Calculated properties

At the r²SCAN level, Sr2ZnO3 [C2/c] (300 K) shows a phonon frequency below which 50% of the heat is carried for a grain size of 100 nm of 61 cm-1 and a phonon frequency below which 90% of the heat is carried for a grain size of 100 nm of 196 cm-1.

At the HSE06 + SOC level, p-type transport in orthorhombic arsenic pentoxide (remark: The holes are so heavy that they may hop rather than move in bands, which the calculation assumes) shows a Seebeck coefficient S at room temperature and doping concentration 1e+18 cm⁻³ of 752 μV/K, a Seebeck coefficient S at room temperature and doping concentration 1e+19 cm⁻³ of 554 μV/K, a Seebeck coefficient S at room temperature and doping concentration 1e+20 cm⁻³ of 356 μV/K and a Seebeck coefficient S at room temperature and doping concentration 1e+21 cm⁻³ of 161 μV/K.

At the HSE06 level, LuSBr [Pmmn] shows a high-frequency relative permittivity of 4.25, a refractive index (RI) of 2.06, an optical birefringence of 0.232, a normal-incidence reflectance below the band gap of 0.120 and an electronic polarizability αe of 10.3 Å³ per formula unit.

According to r2SCAN+rVV10, magnesium indium sulfide [I-42m] (300 K) has a lattice component of thermal conductivity (κl) of 8.0 W/m-K, a monoisotopic lattice thermal conductivity of 8.0 W/m-K, a lattice thermal conductivity at a grain size of 100 nm of 4.3 W/m-K, a lattice thermal diffusivity αL of 5.3 mm²/s, a CV of 1.50 MJ/(m³ K) and a heat-capacity-weighted anharmonic phonon linewidth as a percentage of frequency of 1.3.

According to r2SCAN + SOC, electrons in Pb2O(CO3) [P212121] has a peak thermoelectric power factor per relaxation time at room temperature of 14 ×10¹⁰ W/(m K² s), a peak thermoelectric power factor per relaxation time at 600 K of 26 ×10¹⁰ W/(m K² s) and a peak thermoelectric power factor per relaxation time at 900 K of 31 ×10¹⁰ W/(m K² s).

According to r²SCAN, HfZrO4 [P21/c] has a vibrational Helmholtz free energy at 50 K of 65 meV/atom, a vibrational Helmholtz free energy at 100 K of 63 meV/atom, a vibrational Helmholtz free energy at 200 K of 54 meV/atom, a vibrational Helmholtz free energy at 298 K of 38 meV/atom, a vibrational Helmholtz free energy at 600 K of -49 meV/atom and a vibrational Helmholtz free energy at 1000 K of -221 meV/atom.

At the r²SCAN level, CaZnOS [Cmc21] shows a mean vibrational wavenumber of the Ca sublattice of 202 cm-1, a mean vibrational wavenumber of the Zn sublattice of 167 cm-1, a mean vibrational wavenumber of the O sublattice of 413 cm-1 and a mean vibrational wavenumber of the S sublattice of 234 cm-1.

At the r2SCAN + SOC level, CaTi2SnO6 [Amm2] shows an intrinsic Seebeck coefficient at 900 K of 144 μV/K.

According to r²SCAN, B2 IrAl [Pm-3m] has a Tc using a Morel–Anderson pseudopotential μ* of 0.10 of 0.00 K and a Tc using a Morel–Anderson pseudopotential μ* of 0.16 of 0.00 K.

According to r²SCAN, ZnMo2O7 [P2_1] (remark: signs depend on the cell's orientation) has a piezoelectric polarisation per unit strain, e14 of -0.12 C/m², a piezoelectric polarisation per unit strain, e16 of -0.08 C/m², a piezoelectric polarisation per unit strain, e21 of -0.02 C/m², a piezoelectric polarisation per unit strain, e22 of -0.61 C/m², a piezoelectric polarisation per unit strain, e23 of -0.22 C/m² and a piezoelectric polarisation per unit strain, e25 of 0.00 C/m².

According to r2SCAN+U and r2SCAN+U+rVV10, nickel dioxide [P6_3mc] has a highest infrared-active longitudinal optical mode frequency of 698 cm-1.

According to r2SCAN + SOC, p-type transport in cesium hexafluorogermanate [Fm-3m] (remark: The holes are so heavy that they may hop rather than move in bands, which the calculation assumes) has a Seebeck coefficient S at room temperature and doping concentration 1e+18 cm⁻³ of 888 μV/K, a Seebeck coefficient S at room temperature and doping concentration 1e+19 cm⁻³ of 689 μV/K, a Seebeck coefficient S at room temperature and doping concentration 1e+20 cm⁻³ of 490 μV/K and a Seebeck coefficient S at room temperature and doping concentration 1e+21 cm⁻³ of 291 μV/K.